DFT results

HfCrPt4 [Pmmm]; DFT-PBEsol (remark: not the ground state); density: 18.29 g/cm³; mean distance to the nearest neighbour: 2.728 Å; lattice constant a: 2.864 Å; lattice constant b: 3.780 Å; lattice constant c: 8.476 Å; mean distance from the Cr site to its 12 nearest neighbours: 2.752 Å
YAuO2 [P63/mmc]; DFT (r2SCAN); density: 7.999 g/cm³; mean distance to the nearest neighbour: 2.085 Å; lattice constant a: 3.556 Å; lattice constant c: 12.05 Å; mean distance from the Au site to its 2 nearest neighbours: 2.019 Å
HfTi3C2As2 [P3m1]; DFT (r2SCAN); density: 7.388 g/cm³; mean distance to the nearest neighbour: 2.312 Å; lattice constant a: 3.280 Å; lattice constant c: 11.96 Å; mean distance from the Ti site to its 3 nearest neighbours: 2.205 Å
Mg2Cd2Zn2Te5Se [C2]; DFT (r2SCAN); density: 4.967 g/cm³; mean distance to the nearest neighbour: 2.667 Å; lattice constant a: 6.286 Å; lattice constant b: 18.98 Å; lattice constant c: 6.284 Å; β of the conventional cell: 90.14 °
SrAl2SnO6 [R3]; hybrid DFT (HSE06); density: 5.568 g/cm³; mean distance to the nearest neighbour: 1.951 Å; lattice constant a: 5.215 Å; lattice constant c: 13.53 Å; mean distance from Al to its 6 nearest neighbours: 1.948 Å
KBaSeBr [P4/mmm]; DFT (r2SCAN); density: 3.841 g/cm³; mean distance to the nearest neighbour: 3.290 Å; lattice constant a: 4.653 Å; lattice constant c: 6.696 Å; mean distance from the Br site to its 6 nearest neighbours: 3.309 Å
Y2ZnIn [Amm2]; DFT (r2SCAN); density: 5.779 g/cm³; mean distance to the nearest neighbour: 2.982 Å; lattice constant a: 4.517 Å; lattice constant b: 3.938 Å; lattice constant c: 11.57 Å; mean distance from the In site to its 2 nearest neighbours: 2.851 Å
MnInCd [Pmmm]; DFT-PBEsol; density: 7.519 g/cm³; mean distance to the nearest neighbour: 2.732 Å; lattice constant a: 4.629 Å; lattice constant b: 4.633 Å; mean distance from the Cd site to its 6 nearest neighbours: 2.791 Å
Nb3Mn [Cmmm]; DFT (r2SCAN); density: 8.551 g/cm³; mean distance to the nearest neighbour: 2.597 Å; lattice constant a: 3.229 Å; lattice constant b: 4.600 Å; lattice constant c: 8.725 Å; mean distance from the Nb site to its first shell of neighbours: 2.928 Å
LiCdAlS3 [Cm]; hybrid DFT (HSE06); density: 3.125 g/cm³; mean distance to the nearest neighbour: 2.311 Å; lattice constant a: 13.08 Å; lattice constant b: 3.849 Å; lattice constant c: 5.678 Å; β of the conventional cell: 115.6 °
BaSr2Ca2Mg [I-4m2]; DFT (r2SCAN); density: 2.450 g/cm³; mean distance to the nearest neighbour: 3.842 Å; lattice constant a: 5.977 Å; lattice constant c: 31.64 Å; mean distance from Ca to its 13 nearest neighbours: 4.109 Å; mean distance from Sr to its 13 nearest neighbours: 4.108 Å
HfZr2Ti3Nb3Pd3 [Cmm2]; DFT (r2SCAN); density: 8.570 g/cm³; mean distance to the nearest neighbour: 2.810 Å; lattice constant a: 4.636 Å; lattice constant b: 13.91 Å; lattice constant c: 6.626 Å; mean distance from Hf to its 14 nearest neighbours: 3.061 Å
WTaRuNi [Pmmm]; DFT (r2SCAN); density: 15.18 g/cm³; mean distance to the nearest neighbour: 2.698 Å; lattice constant a: 3.787 Å; lattice constant b: 3.844 Å; lattice constant c: 3.943 Å; mean distance from the Ta site to its 12 nearest neighbours: 2.728 Å
Ta3Ti3N4 [P4mm]; DFT (r2SCAN); density: 10.49 g/cm³; mean distance to the nearest neighbour: 2.108 Å; lattice constant a: 3.046 Å; lattice constant c: 12.67 Å; mean distance from the Ti site to its first shell of neighbours: 2.142 Å
ZrOsSi [P-62m]; DFT (r2SCAN); density: 10.76 g/cm³; mean distance to the nearest neighbour: 2.584 Å; lattice constant a: 6.651 Å; lattice constant c: 3.742 Å; mean distance from the Si site to its 9 nearest neighbours: 2.645 Å
Si9Ge3N16 [P1]; DFT (r2SCAN); density: 3.777 g/cm³; mean distance to the nearest neighbour: 1.738 Å; lattice constant a: 5.692 Å; lattice constant b: 7.856 Å; lattice constant c: 7.877 Å; mean distance from Si to its 4 nearest neighbours: 1.737 Å
Au6As2O6SeS [R3]; DFT (r2SCAN); density: 8.419 g/cm³; mean distance to the nearest neighbour: 1.880 Å; lattice constant a: 8.920 Å; lattice constant c: 13.21 Å; mean distance from the Au site to its first shell of neighbours: 2.433 Å
Ga5AlAs2Sb4 [P3m1]; DFT (r2SCAN); density: 5.202 g/cm³; mean distance to the nearest neighbour: 2.561 Å; lattice constant a: 4.241 Å; lattice constant c: 20.75 Å; mean distance from the As site to its 4 nearest neighbours: 2.531 Å
BePbPAs [I212121]; DFT (r2SCAN); density: 6.051 g/cm³; mean distance to the nearest neighbour: 2.326 Å; lattice constant a: 5.596 Å; lattice constant b: 5.596 Å; lattice constant c: 11.29 Å; mean distance from the Pb site to its 4 nearest neighbours: 2.665 Å
Ga5AlP4As2 [Pmm2]; DFT (r2SCAN); density: 4.259 g/cm³; mean distance to the nearest neighbour: 2.379 Å; lattice constant a: 3.908 Å; lattice constant b: 11.72 Å; lattice constant c: 5.525 Å; mean distance from the As site to its 4 nearest neighbours: 2.432 Å
NbCd2Ag [P4/mmm]; DFT (r2SCAN); density: 9.473 g/cm³; mean distance to the nearest neighbour: 2.906 Å; lattice constant a: 2.906 Å; lattice constant c: 8.836 Å; mean distance from the Cd site to its 12 nearest neighbours: 2.980 Å
ZnSc4P4S [R3m]; hybrid DFT (HSE06); density: 2.675 g/cm³; mean distance to the nearest neighbour: 2.485 Å; lattice constant a: 4.117 Å; lattice constant c: 50.90 Å; mean distance from the Sc site to its 4 nearest neighbours: 2.545 Å
BaMgPd2Ag2 [P-3m1]; DFT (r2SCAN); density: 7.124 g/cm³; mean distance to the nearest neighbour: 2.857 Å; lattice constant a: 4.596 Å; lattice constant c: 7.521 Å; mean distance from the Ag site to its 7 nearest neighbours: 2.811 Å
TiNbMo4 [F-43m]; DFT (r2SCAN); density: 8.570 g/cm³; mean distance to the nearest neighbour: 2.769 Å; lattice constant a: 7.408 Å; mean distance from the Mo site to its 6 nearest neighbours: 2.619 Å
NbCu [Cmcm]; DFT-PBEsol; density: 8.953 g/cm³; mean distance to the nearest neighbour: 2.551 Å; lattice constant a: 2.596 Å; lattice constant b: 10.50 Å; lattice constant c: 4.259 Å; mean distance from the Cu site to its 11 nearest neighbours: 2.678 Å
B1 ZnTe; DFT (r2SCAN); density: 6.815 g/cm³; mean distance to the nearest neighbour: 2.865 Å; lattice constant a: 5.730 Å; shortest distance from Zn to another atom: 2.865 Å [measured: ZnTe (F-43m): density 5.7 g/cm³ (300 K)]
AlPt2Ga [I4/mmm]; DFT (r2SCAN); density: 13.85 g/cm³; mean distance to the nearest neighbour: 2.667 Å; lattice constant a: 4.355 Å; lattice constant c: 6.158 Å; mean distance from the Al site to its 12 nearest neighbours: 2.804 Å
Au4SbPBi2 [I-4]; DFT (r2SCAN); density: 11.06 g/cm³; mean distance to the nearest neighbour: 2.526 Å; lattice constant a: 5.066 Å; lattice constant c: 15.89 Å; mean distance from the Au site to its 4 nearest neighbours: 2.689 Å
SrHSCl [P63mc]; hybrid DFT (HSE06); density: 2.222 g/cm³; mean distance to the nearest neighbour: 2.155 Å; lattice constant a: 4.564 Å; lattice constant c: 12.94 Å; mean distance from the Cl site to its 6 nearest neighbours: 3.271 Å
InGaV2As4 [Amm2]; DFT (r2SCAN); density: 4.960 g/cm³; mean distance to the nearest neighbour: 2.489 Å; lattice constant a: 4.122 Å; lattice constant b: 8.286 Å; lattice constant c: 11.49 Å; mean distance from V to its 4 nearest neighbours: 2.480 Å
ScTiNi4 [F-43m]; DFT (r2SCAN); density: 7.079 g/cm³; mean distance to the nearest neighbour: 2.520 Å; lattice constant a: 6.749 Å; mean distance from the Ni site to its 6 nearest neighbours: 2.386 Å
Ca2AuNi2 [Immm]; DFT (r2SCAN); density: 6.819 g/cm³; mean distance to the nearest neighbour: 2.633 Å; lattice constant a: 4.345 Å; lattice constant b: 5.178 Å; lattice constant c: 8.540 Å; mean distance from the Au site to its 4 nearest neighbours: 2.587 Å